Crystal & Space group & Case & Method & Remark & Result \\
\hline
SrCuMnSe3 & Cmcm & neutral Se interstitial, 36-atom cell & r2SCAN+rVV10 & - & N(E) within ~0.4 eV of E_F 0.383 states/eV per atom; near-E_F spin polarization 69.65 %; cell spin magnetic moment 24.02 Bohr magnetons; maximum site-projected spin moment 4.280 Bohr magnetons \\
A15 AlNb3 & - & point defect Cd_Al, with 6.25% cadmium & HSE12s & - & N(E) within ~0.4 eV of E_F 0.949 states/eV per atom \\
Ni2PdWGe2 & P4mm, no. 99 & - & OFR2 & - & N(E) within ~0.4 eV of E_F 0.707 states/eV per atom \\
NbSe2 & P6_3/mmc, no. 194 & point defect P_Se (site 2 of 2), 1-in-32 replacement & HSE06+D3(BJ) & doubtful: the cells may differ in a second way, such as a distortion that only some of them made, so their differences needn't come from the stated change & N(E) within ~0.4 eV of E_F 0.452 states/eV per atom \\
La2Cu2O5 & Pbam & Se substituting for Cu, 1 in 8 & r2SCAN+SOC & - & N(E) within ~0.4 eV of E_F 0.189 states/eV per atom \\
Fe2CeP2 & I4/mmm, no. 139 & point defect La_Ce, 1-in-5 replacement & r²SCAN & - & N(E) within ~0.4 eV of E_F 1.024 states/eV per atom \\
KCuF3 & Pm-3m & Cl substituting for F, 16.7% Cl & MVS & - & N(E) within ~0.4 eV of E_F 0.330 states/eV per atom \\
Pd3SrSi & P4/nmm, no. 129 & - & LDA & - & N(E) within ~0.4 eV of E_F 0.407 states/eV per atom \\